{"formula": "HfZrCSb", "sg": "P63mc", "xc": "DFT (r2SCAN)", "interband ε2 (0.5 eV)": 34, "interband ε2 (0.75 eV)": 35, "interband ε2 (1 eV)": 27, "interband ε2 (1.25 eV)": 23, "interband ε2 (1.5 eV)": 24, "interband ε2 (2 eV)": 18}
{"formula": "Au(SeH)Se", "sg": "C2/m", "xc": "r2SCAN+rVV10", "interband ε2 (0.5 eV)": 0.34, "interband ε2 (0.75 eV)": 0.58, "interband ε2 (1 eV)": 0.91, "interband ε2 (1.25 eV)": 2.7, "interband ε2 (1.5 eV)": 10, "interband ε2 (2 eV)": 22}
{"formula": "Y2ZnSi2", "sg": "P4/mbm", "xc": "DFT (r2SCAN)", "interband ε2 (0.5 eV)": 38, "interband ε2 (0.75 eV)": 28, "interband ε2 (1 eV)": 22, "interband ε2 (1.25 eV)": 23, "interband ε2 (1.5 eV)": 21, "interband ε2 (2 eV)": 16}
{"formula": "Sc2PtP", "sg": "Amm2", "xc": "DFT (r2SCAN)", "interband ε2 (3 eV)": 15, "interband ε2 (5 eV)": 11}